Computed values

| Crystal | Case | Method | Remark | Result |
|---|---|---|---|---|
| amorphous gallium-zinc oxide (1:5 Ga:Zn) | O atom (bonded to 4 Zn; 3.95 Å from the defect) at an O vacancy holding one H (charge -1; as H on metal; the missing O was bonded to 1 Ga and 3 Zn; nearest metals Ga at 1.6 Å, Zn at 1.7 Å, Zn at 2.1 Å, Zn at 2.2 Å and Zn at 3.0 Å) | r2SCAN meta-GGA | not checked against measurements; a learned potential made the glass; it may ionize in a larger cell; metals trap two of the electrons, and in HSE06 such forms are almost never as stable as charge +1; without the cell's charged background, about 0.2 eV higher per unit of positive charge; with the core hole its sign may differ | initial-state O 1s binding energy relative to the average for oxygen in the defect-free film 0.01 eV; ΔE_B(O 1s, initial state) with respect to the same site in the defect-free cell -0.10 eV |
| melt-quenched amorphous InGaZnO4 (quench rate 3 K/ps) | O atom (neighbours Ga at 1.83 Å (which has 4 O), Zn at 2.11 Å (5 O), In at 2.24 Å (6 O), In at 2.33 Å (6 O)), pristine, quenched model 6 | r2SCAN meta-GGA | not checked against measurements; a learned potential made the glass | initial-state O 1s binding energy relative to the average for oxygen in the defect-free film -0.06 eV |
| amorphous indium-gallium oxide (1:5 In:Ga) | O atom (bonded to 1 In and 2 Ga; 3.92 Å from the defect) at an O vacancy (charge 0; the missing O was bonded to 3 Ga; nearest metals Ga at 1.5 Å, Ga at 1.5 Å, Ga at 3.4 Å, Ga at 3.7 Å and Ga at 3.7 Å) | r2SCAN meta-GGA | not checked against measurements; a learned potential made the glass; includes a lasting rearrangement of the glass; with the core hole its sign may differ | initial-state O 1s binding energy relative to the average for oxygen in the defect-free film 0.28 eV; ΔE_B(O 1s, initial state) with respect to the same site in the defect-free cell 0.07 eV |
| a-In–Ga–Zn–O with cation ratio In:Ga:Zn = 2:1:2 | O atom (bonded to 2 In and 1 Ga; to 2 In and 2 Ga without the defect; 2.26 Å from the defect) at an O vacancy (charge +2; the missing O was bonded to 1 In, 1 Ga and 2 Zn; nearest metals Ga at 2.1 Å, Zn at 2.4 Å, In at 2.6 Å, Zn at 2.8 Å and In at 3.1 Å) | r2SCAN meta-GGA | not checked against measurements; a learned potential made the glass; includes a lasting rearrangement of the glass; without the cell's charged background, about 0.2 eV higher per unit of positive charge; with the core hole its sign may differ | initial-state O 1s binding energy relative to the average for oxygen in the defect-free film -0.11 eV; ΔE_B(O 1s, initial state) with respect to the same site in the defect-free cell -0.29 eV |
| amorphous Ga-Zn oxide (Ga:Zn = 1:1) | O atom (bonded to 3 Ga and 1 Zn; 3.32 Å from the defect) at interstitial H (charge +1; as a hydroxyl; nearest metals Ga at 2.4 Å, Zn at 2.6 Å, Ga at 2.7 Å, Zn at 2.9 Å and Ga at 3.1 Å) | r2SCAN meta-GGA | not checked against measurements; a learned potential made the glass; without the cell's charged background, about 0.2 eV higher per unit of positive charge; with the core hole its sign may differ | initial-state O 1s binding energy relative to the average for oxygen in the defect-free film 0.11 eV; ΔE_B(O 1s, initial state) with respect to the same site in the defect-free cell 0.03 eV |
| a-In–Ga–Zn–O with cation ratio In:Ga:Zn = 1:2:1 | O atom (bonded to 1 In and 2 Ga; 2.98 Å from the defect) at an O vacancy (charge +2; the missing O was bonded to 2 In, 1 Ga and 1 Zn; nearest metals Ga at 2.1 Å, In at 2.3 Å, Zn at 2.6 Å, In at 3.1 Å and Zn at 3.3 Å) | r2SCAN meta-GGA | not checked against measurements; a learned potential made the glass; without the cell's charged background, about 0.2 eV higher per unit of positive charge; with the core hole its sign may differ | initial-state O 1s binding energy relative to the average for oxygen in the defect-free film 0.02 eV; ΔE_B(O 1s, initial state) with respect to the same site in the defect-free cell -0.18 eV |
| amorphous indium-zinc oxide (1:5 In:Zn) | O atom (bonded to 2 In and 2 Zn; 2.45 Å from the defect) at an O vacancy (charge +2; the missing O was bonded to 1 In and 3 Zn; nearest metals Zn at 2.2 Å, In at 2.3 Å, Zn at 2.3 Å, Zn at 2.5 Å and Zn at 3.3 Å) | r2SCAN meta-GGA | not checked against measurements; a learned potential made the glass; without the cell's charged background, about 0.2 eV higher per unit of positive charge; with the core hole its sign may differ | initial-state O 1s binding energy relative to the average for oxygen in the defect-free film 0.08 eV; ΔE_B(O 1s, initial state) with respect to the same site in the defect-free cell 0.31 eV |
| amorphous indium-gallium oxide (2:1 In:Ga) | O atom (bonded to 4 In; 2.81 Å from the defect) at interstitial H (charge +1; as a hydroxyl; nearest metals In at 2.5 Å, In at 2.6 Å, Ga at 2.6 Å, In at 3.0 Å and In at 3.3 Å) | r2SCAN meta-GGA | not checked against measurements; a learned potential made the glass; without the cell's charged background, about 0.2 eV higher per unit of positive charge; with the core hole its sign may differ | initial-state O 1s binding energy relative to the average for oxygen in the defect-free film 0.01 eV; ΔE_B(O 1s, initial state) with respect to the same site in the defect-free cell -0.04 eV |
| a-In–Ga–Zn–O with cation ratio In:Ga:Zn = 5:1:3 | O atom (bonded to 4 In; to 4 In and 1 Zn without the defect; 3.51 Å from the defect) at an O vacancy holding one H (charge -1; as H on metal; the missing O was bonded to 2 In and 2 Zn; nearest metals In at 1.7 Å, In at 2.0 Å, Zn at 2.3 Å, Zn at 2.9 Å and Ga at 3.6 Å) | r2SCAN meta-GGA | not checked against measurements; a learned potential made the glass; it may ionize in a larger cell; metals trap two of the electrons, and in HSE06 such forms are almost never as stable as charge +1; without the cell's charged background, about 0.2 eV higher per unit of positive charge; with the core hole its sign may differ | initial-state O 1s binding energy relative to the average for oxygen in the defect-free film -0.08 eV; ΔE_B(O 1s, initial state) with respect to the same site in the defect-free cell -0.44 eV |
| amorphous In-Ga-Zn oxide (In:Ga:Zn = 4:1:1) | O atom (bonded to 2 In, 1 Ga and 1 Zn; 3.64 Å from the defect) at an O vacancy holding one H (charge +1; as H on metal; the missing O was bonded to 2 In and 1 Ga; nearest metals Ga at 1.7 Å, In at 2.4 Å, In at 2.6 Å, In at 3.3 Å and In at 3.6 Å) | r2SCAN meta-GGA | not checked against measurements; a learned potential made the glass; without the cell's charged background, about 0.2 eV higher per unit of positive charge; with the core hole its sign may differ | initial-state O 1s binding energy relative to the average for oxygen in the defect-free film 0.26 eV; ΔE_B(O 1s, initial state) with respect to the same site in the defect-free cell 0.09 eV |
| amorphous indium-gallium oxide (1:2 In:Ga) | O atom (bonded to 1 In and 3 Ga; 3.75 Å from the defect) at an O vacancy (charge +2; the missing O was bonded to 1 In and 2 Ga; nearest metals Ga at 2.1 Å, In at 2.1 Å, Ga at 2.2 Å, Ga at 2.6 Å and Ga at 3.4 Å) | r2SCAN meta-GGA | not checked against measurements; a learned potential made the glass; without the cell's charged background, about 0.2 eV higher per unit of positive charge; with the core hole its sign may differ | initial-state O 1s binding energy relative to the average for oxygen in the defect-free film 0.31 eV; ΔE_B(O 1s, initial state) with respect to the same site in the defect-free cell 0.39 eV |
| amorphous Ga-Zn oxide (Ga:Zn = 5:1) | O atom (bonded to 3 Ga; 2.76 Å from the defect) at interstitial H (charge -1; as H on metal; nearest metals Zn at 1.6 Å, Ga at 1.8 Å, Ga at 2.7 Å, Ga at 2.8 Å and Ga at 2.8 Å) | r2SCAN meta-GGA | not checked against measurements; a learned potential made the glass; usually not the lowest form at this charge; without the cell's charged background, about 0.2 eV higher per unit of positive charge; with the core hole its sign may differ | initial-state O 1s binding energy relative to the average for oxygen in the defect-free film 0.65 eV; ΔE_B(O 1s, initial state) with respect to the same site in the defect-free cell -0.19 eV |
| amorphous indium-zinc oxide (1:1 In:Zn) | O atom (bonded to 4 In; 3.51 Å from the defect) at an O vacancy with one H 4.1 Å away (charge -1; as H on metal; the missing O was bonded to 2 In and 2 Zn; the metals nearest to the vacant site are Zn at 1.6 Å, In at 1.8 Å, In at 2.5 Å, In at 3.1 Å and Zn at 3.3 Å) | r2SCAN meta-GGA | not checked against measurements; a learned potential made the glass; metals trap two of the electrons, and in HSE06 such forms are almost never as stable as charge +1; without the cell's charged background, about 0.2 eV higher per unit of positive charge; with the core hole its sign may differ | initial-state O 1s binding energy relative to the average for oxygen in the defect-free film -0.24 eV; ΔE_B(O 1s, initial state) with respect to the same site in the defect-free cell -0.06 eV |
| amorphous indium-gallium oxide (3:1 In:Ga) | O atom (bonded to 2 In and 1 Ga; 3.99 Å from the defect) at an O vacancy (charge +2; the missing O was bonded to 3 In and 1 Ga; nearest metals In at 2.2 Å, Ga at 2.2 Å, In at 2.3 Å, In at 2.5 Å and In at 3.3 Å) | r2SCAN meta-GGA | not checked against measurements; a learned potential made the glass; the structure isn't a minimum in HSE06; without the cell's charged background, about 0.2 eV higher per unit of positive charge; with the core hole its sign may differ | initial-state O 1s binding energy relative to the average for oxygen in the defect-free film 0.26 eV; ΔE_B(O 1s, initial state) with respect to the same site in the defect-free cell 0.18 eV |
| a-In–Ga–Zn–O with cation ratio In:Ga:Zn = 10:1:1 | O atom (bonded to 4 In; 2.93 Å from the defect) at an O vacancy holding one H (charge +1; as H on metal; the missing O was bonded to 2 In and 1 Ga; nearest metals In at 1.8 Å, In at 2.2 Å, Ga at 2.8 Å, In at 3.2 Å and In at 3.6 Å) | r2SCAN meta-GGA | not checked against measurements; a learned potential made the glass; without the cell's charged background, about 0.2 eV higher per unit of positive charge; with the core hole its sign may differ | initial-state O 1s binding energy relative to the average for oxygen in the defect-free film 0.40 eV; ΔE_B(O 1s, initial state) with respect to the same site in the defect-free cell -0.01 eV |
| glassy Ga2O3 | O atom (bonded to 3 Ga; 3.05 Å from the defect) at interstitial H (charge -1; as a hydroxyl; nearest metals Ga at 2.4 Å, Ga at 2.5 Å, Ga at 2.7 Å, Ga at 2.7 Å and Ga at 2.8 Å) | r2SCAN meta-GGA | not checked against measurements; a learned potential made the glass; metals trap two of the electrons; without the cell's charged background, about 0.2 eV higher per unit of positive charge; with the core hole its sign may differ | initial-state O 1s binding energy relative to the average for oxygen in the defect-free film -0.12 eV; ΔE_B(O 1s, initial state) with respect to the same site in the defect-free cell 0.05 eV |
| amorphous In-Ga-Zn oxide (In:Ga:Zn = 3:1:1) | O atom (bonded to 1 In and 2 Ga; 3.64 Å from the defect) at interstitial H (charge -1; as a hydroxyl; nearest metals Ga at 2.4 Å, Ga at 2.4 Å, In at 3.0 Å, In at 3.0 Å and Zn at 3.3 Å) | r2SCAN meta-GGA | not checked against measurements; a learned potential made the glass; metals trap two of the electrons, and in HSE06 such forms are almost never as stable as charge +1; includes a lasting rearrangement of the glass; without the cell's charged background, about 0.2 eV higher per unit of positive charge; with the core hole its sign may differ | initial-state O 1s binding energy relative to the average for oxygen in the defect-free film 0.13 eV; ΔE_B(O 1s, initial state) with respect to the same site in the defect-free cell -0.07 eV |
| a-In–Ga–Zn–O with cation ratio In:Ga:Zn = 1:3:2 | O atom (bonded to 2 Ga and 1 Zn; 2.78 Å from the defect) (the lower in shift of 2 such) at interstitial H (charge +1; as a hydroxyl; nearest metals Ga at 2.3 Å, Ga at 2.4 Å, Zn at 2.5 Å, Zn at 2.9 Å and Ga at 3.1 Å) | r2SCAN meta-GGA | not checked against measurements; a learned potential made the glass; includes a lasting rearrangement of the glass; without the cell's charged background, about 0.2 eV higher per unit of positive charge; with the core hole its sign may differ | initial-state O 1s binding energy relative to the average for oxygen in the defect-free film 0.14 eV; ΔE_B(O 1s, initial state) with respect to the same site in the defect-free cell 0.10 eV |
| a-In–Ga–Zn–O with cation ratio In:Ga:Zn = 3:2:1 | O atom (bonded to 1 In and 2 Ga; to 2 In and 2 Ga without the defect; 2.63 Å from the defect) at interstitial H (charge +1; as a hydroxyl; nearest metals Ga at 2.4 Å, Zn at 2.4 Å, Zn at 2.6 Å, In at 2.6 Å and In at 2.7 Å) | r2SCAN meta-GGA | not checked against measurements; a learned potential made the glass; without the cell's charged background, about 0.2 eV higher per unit of positive charge; with the core hole its sign may differ | initial-state O 1s binding energy relative to the average for oxygen in the defect-free film 0.07 eV; ΔE_B(O 1s, initial state) with respect to the same site in the defect-free cell -0.28 eV |
| amorphous Ga-Zn oxide (Ga:Zn = 1:2) | O atom (bonded to 2 Ga and 1 Zn; 3.98 Å from the defect) at an O vacancy (charge +2; the missing O was bonded to 2 Ga and 1 Zn; nearest metals Zn at 2.8 Å, Ga at 2.9 Å, Ga at 3.0 Å, Zn at 3.0 Å and Ga at 3.3 Å) | r2SCAN meta-GGA | not checked against measurements; a learned potential made the glass; includes a lasting rearrangement of the glass; without the cell's charged background, about 0.2 eV higher per unit of positive charge; with the core hole its sign may differ | initial-state O 1s binding energy relative to the average for oxygen in the defect-free film 0.30 eV; ΔE_B(O 1s, initial state) with respect to the same site in the defect-free cell 0.14 eV |
| glassy In2O3 | interstitial H (charge -1; with two electrons trapped on metals) | r2SCAN meta-GGA | not checked against measurements; a learned potential made the glass; without the cell's charged background, about 0.2 eV higher per unit of positive charge; with the core hole its sign may differ; most sites may ionize in a larger cell; some sites aren't minima in HSE06; most sites include a lasting rearrangement of the glass; most sites are probably less stable than at charge +1 | mean of 35 per-site averages of the initial-state O 1s XPS binding energy shift for non-hydroxyl oxygen within 4 Å of the defect, with respect to the same atoms in its absence -0.03 eV; initial-state O 1s binding energy shift (averaged over non-hydroxyl O within 4 Å of the defect, relative to the same atoms in the defect-free structure, minimum of 35 sites) -0.25 eV; initial-state chemical shift of the O 1s binding energy (average for O up to 4 Å from the defect, OH groups excluded, relative to their own defect-free values, upper end of the range over 35 sites) 0.24 eV |
| amorphous In-Ga oxide (In:Ga = 1:1) | O atom (bonded to 3 In; 3.35 Å from the defect) at interstitial H (charge +1; as a hydroxyl; nearest metals In at 2.6 Å, In at 2.6 Å, In at 3.0 Å, In at 3.4 Å and In at 3.4 Å) | r2SCAN meta-GGA | not checked against measurements; a learned potential made the glass; without the cell's charged background, about 0.2 eV higher per unit of positive charge; with the core hole its sign may differ | initial-state O 1s binding energy relative to the average for oxygen in the defect-free film -0.07 eV; ΔE_B(O 1s, initial state) with respect to the same site in the defect-free cell 0.40 eV |
| amorphous indium-zinc oxide (5:1 In:Zn) | O atom (bonded to 3 In; 3.33 Å from the defect) at interstitial H (charge -1; as a hydroxyl; nearest metals Zn at 2.3 Å, Zn at 2.6 Å, In at 2.7 Å, In at 2.7 Å and In at 3.0 Å) | r2SCAN meta-GGA | not checked against measurements; a learned potential made the glass; it may ionize in a larger cell; metals trap two of the electrons, and in HSE06 such forms are almost never as stable as charge +1; includes a lasting rearrangement of the glass; without the cell's charged background, about 0.2 eV higher per unit of positive charge; with the core hole its sign may differ | initial-state O 1s binding energy relative to the average for oxygen in the defect-free film -0.38 eV; ΔE_B(O 1s, initial state) with respect to the same site in the defect-free cell -0.07 eV |
| a-In–Ga–Zn–O with cation ratio In:Ga:Zn = 2:3:1 | O atom (bonded to 3 In and 1 Ga; to 2 In and 2 Ga without the defect; 2.39 Å from the defect) at an O vacancy with one H 2.9 Å away (charge -1; as H on metal; the missing O was bonded to 2 In and 2 Ga; the metals nearest to the vacant site are Zn at 0.9 Å, In at 2.2 Å, In at 2.4 Å, Ga at 2.6 Å and Zn at 3.4 Å) | r2SCAN meta-GGA | not checked against measurements; a learned potential made the glass; metals trap two of the electrons, and in HSE06 such forms are almost never as stable as charge +1; without the cell's charged background, about 0.2 eV higher per unit of positive charge; with the core hole its sign may differ | initial-state O 1s binding energy relative to the average for oxygen in the defect-free film -0.01 eV; ΔE_B(O 1s, initial state) with respect to the same site in the defect-free cell -0.22 eV |